Computed values

compound; system; theory; remark; result
InGaZnO4 in the amorphous phase; "O atom (of those within 4 Å) whose 1s level changes most at an O vacancy holding one H (charge -1; with two electrons trapped on metals)"; HSE06 on r²SCAN geometries; "such values missed their lab check; a learned potential made the glass; most sites may ionize in a larger cell; some sites aren't minima in HSE06; some sites include a lasting rearrangement of the glass; most sites are probably less stable than at charge +1"; "size of the quadrupole coupling C_Q of ¹⁷O (mean over the 9 sites where it's bonded to 2 In and 1 Ga) 4.61 MHz; size of the quadrupole coupling C_Q of ¹⁷O (mean over the 7 sites where it's bonded to 2 In, 1 Ga and 1 Zn) 3.06 MHz; size of the quadrupole coupling C_Q of ¹⁷O (mean over the 4 sites where it's bonded to 2 In and 2 Zn) 3.39 MHz; size of the quadrupole coupling C_Q of ¹⁷O (mean over the 7 sites where it's bonded to 1 In, 1 Ga and 1 Zn) 5.25 MHz; size of the quadrupole coupling C_Q of ¹⁷O (mean over the 5 sites where it's bonded to 1 In, 1 Ga and 2 Zn) 2.57 MHz; size of the quadrupole coupling C_Q of ¹⁷O (mean over the 6 sites where it's bonded to 1 In and 3 Zn) 3.18 MHz"
bare Al(111); ordered monolayer of the carboxylic acid C8H8O2 (R-COOH → RCOO* + ½ H2, R = benzyl); r²SCAN+rVV10 on rev-vdW-DF2 geometries; "not checked against measurements; a thicker slab binds a little more weakly; a small difference, which magnifies errors"; "reaction energy per added molecule (on going from 3.63 to 4.15 per nm², negative if favourable) -1.1 eV; reaction energy per added molecule (on going from 4.15 to 4.84 per nm², negative if favourable) -2.0 eV"
amorphous gallium-zinc oxide (2:1 Ga:Zn); O atom (bonded to 2 Ga and 1 Zn at 1.82 to 1.88 Å), pristine structure from quench run 7; r²SCAN with semicore states; "such values missed their lab check; a learned potential made the glass"; quadrupole coupling C_Q of ¹⁷O 4.60 MHz
amorphous In-Ga-Zn-O (In:Ga:Zn = 1:2:1); "In atom (bonded to 6 O; 3.99 Å from the defect) at an O vacancy holding two H (charge +2; as one H on metal and a hydroxyl; the missing O was bonded to 2 In, 1 Ga and 1 Zn; nearest metals Zn at 2.0 Å, In at 2.2 Å, In at 2.3 Å, Ga at 2.5 Å and In at 3.4 Å)"; DFT (r2SCAN); "not checked against measurements; a learned potential made the glass; without the cell's charged background, about 0.2 eV higher per unit of positive charge; with the core hole its sign may differ"; "initial-state In 1s binding-energy shift (relative to its element's mean in the defect-free film) 0.07 eV; initial-state In 1s binding-energy shift (relative to the same atom without the defect) 0.41 eV"